When a (100)-oriented slab of Ba3AuAg3 (thickness t ≈ 11 Å (ordered-cell indices), Cd substitution at the outermost Ag sites) is calculated with r²SCAN, the vacuum work function is 2.4 eV.